1. RuZr35 [P-6m2]: r²SCAN density 6.57 g/cc, energy above the convex hull of competing phases 71 meV/atom, atomization energy per atom 5.68 eV per atom, DOS(EF) 0.99 per eV per atom
2. AlCuLi [P-3m1]: r²SCAN density 4.15 g/cc, energy above the convex hull of competing phases 6 meV/atom, atomization energy per atom 3.25 eV per atom, DOS(EF) 0.18 per eV per atom
3. Ag7F48InMn7Sm [P1]: r2SCAN+U density 4.55 g/cc, energy above the convex hull of competing phases 27 meV/atom
4. IrOsY [Imma]: r²SCAN density 14.57 g/cc, energy above the convex hull of competing phases 22 meV/atom, atomization energy per atom 7.04 eV per atom, DOS(EF) 0.85 per eV per atom
5. CaK2Mn4NaO16SrY3 [P21/m]: r²SCAN density 4.71 g/cc, atomization energy per atom 5.45 eV per atom
6. Cs2H6NaY [Fm-3m]: r²SCAN density 3.23 g/cc, energy above the convex hull of competing phases 64 meV/atom, atomization energy per atom 2.44 eV per atom
7. Ga3Ir3Ni2 [P4/mmm]: r²SCAN density 14.39 g/cc, energy above the convex hull of competing phases 122 meV/atom, atomization energy per atom 5.13 eV per atom, DOS(EF) 0.62 per eV per atom
8. NaPSn [Pnma]: r2SCAN+rVV10 density 3.85 g/cc, energy above the convex hull of competing phases 114 meV/atom, atomization energy per atom 3.00 eV per atom
9. beta-ClHfN: r2SCAN+rVV10 density 7.47 g/cc, energy above the convex hull of competing phases -158 meV/atom, atomization energy per atom 6.48 eV per atom
10. ZrAu2 [I4/mmm]: r²SCAN density 14.31 g/cc, energy above the convex hull of competing phases -36 meV/atom, atomization energy per atom 4.82 eV per atom, DOS(EF) 0.34 per eV per atom
11. LaPaO4 [R-3m]: r²SCAN density 8.49 g/cc, energy above the convex hull of competing phases -140 meV/atom, atomization energy per atom 7.57 eV per atom
12. B4InKNb2O12 [Pc]: r²SCAN density 3.53 g/cc, energy above the convex hull of competing phases 36 meV/atom, atomization energy per atom 6.31 eV per atom
13. KNa11BiNb3O16 [Cm]: r²SCAN density 4.21 g/cc, energy above the convex hull of competing phases 23 meV/atom, atomization energy per atom 4.67 eV per atom
14. KO8P2Sb [R-3]: r²SCAN density 3.47 g/cc, energy above the convex hull of competing phases -22 meV/atom, atomization energy per atom 4.92 eV per atom
15. Cl3Re [P21/m]: r2SCAN+rVV10 density 4.82 g/cc, energy above the convex hull of competing phases 11 meV/atom, atomization energy per atom 3.89 eV per atom; vs measured: Cl3Re (R-3m): density = 4.81 g/cm³ (298 K), cohesive energy = 3.65 eV per atom (heats of formation)
16. Tl4Ti3O8 [P-3m1]: r²SCAN density 6.39 g/cc, energy above the convex hull of competing phases 52 meV/atom, atomization energy per atom 5.29 eV per atom